First-principles data

## CsYCr2O8 (space group P-3m1)
r2SCAN meta-GGA results
principal component of the electric field gradient at the cesium site: -3.18 ×10²¹ V/m²
Cs quadrupolar asymmetry parameter ηQ: 0.00
Cs quadrupolar coupling magnitude: 0.264 MHz
position of the highest-frequency peak in the cesium NQR spectrum: 0.057 MHz
principal component of the electric field gradient at the yttrium site: -3.69 ×10²¹ V/m²
Y quadrupolar asymmetry parameter ηQ: 0.00

## tetragonal Al₄GaPt₃Sr₂ (space group P4̄m2, tetragonal)
r2SCAN meta-GGA results
principal component of the electric field gradient at the strontium site: 2.84 ×10²¹ V/m²
Sr quadrupolar asymmetry parameter ηQ: 0.62
Sr quadrupolar coupling magnitude: 20.9 MHz
position of the highest-frequency peak in the strontium NQR spectrum: 3.38 MHz
principal component of the electric field gradient at the gallium site: -7.01 ×10²¹ V/m²
Ga quadrupolar asymmetry parameter ηQ: 0.00

## KCdZnBr5 (space group C2/c)
r²SCAN+rVV10 results
principal component of the electric field gradient at the potassium site: 1.72 ×10²¹ V/m²
K quadrupolar asymmetry parameter ηQ: 0.02
K quadrupolar coupling magnitude: 2.51 MHz
position of the highest-frequency peak in the potassium NQR spectrum: 1.26 MHz
principal component of the electric field gradient at the cadmium site: -8.12 ×10²¹ V/m²
Cd quadrupolar asymmetry parameter ηQ: 0.38

## monoclinic Ag₃Br₆I₂Th (space group C2/m, monoclinic)
r²SCAN+rVV10 results
principal component of the electric field gradient at the thorium site: 9.39 ×10²¹ V/m²
Th quadrupolar asymmetry parameter ηQ: 0.26
Th quadrupolar coupling magnitude: 706 MHz
position of the highest-frequency peak in the thorium NQR spectrum: 209 MHz
principal component of the electric field gradient at the iodine site: -47.3 ×10²¹ V/m²
I quadrupolar asymmetry parameter ηQ: 0.57